Computed values

r²SCAN+D3(BJ) gives SrAg4Ge3 [P4/mmm] a volume of 20 Å³/atom.

mBJ gives RbCrTeO6 [P312] (remark: doubtful) an electron effective mass of 7.52 m_e.

DFT-PBEsol predicts that Nb7Sn [I4/mmm, No. 139] has a lowest optical phonon at the zone centre (negative if imaginary) of 83.30 cm⁻¹.

AM05 predicts that fcc Fe [Fm-3m] has a magnetic moment of 2.4 μB/atom. Measurements on Fe (fcc, Fm-3m) find a saturation moment per atom of 2.5 μB (film, metastable fcc, epitaxial, high-spin, lattice constant 3.65 A).

r²SCAN+D3(BJ) gives TaW2S4Se2 [P3m1, No. 156] a density of states within about 0.2 eV of the Fermi level of 0.278 states/eV per atom.

GW (G0W0@HSE06) predicts that InAl4PSb4 [I-4, No. 82] (at a pressure of 0.5 GPa) has a computed band gap of 1.8 eV.

optPBE-vdW gives VPtAl [P63/mmc] (spins ferromagnetic) (remark: doubtful) a largest spin moment on one atom of 0.344 μB.

DFT-r2SCAN gives Cs2La2Bi2S [I4/mmm, No. 139] a formation energy of -1.3 eV/atom.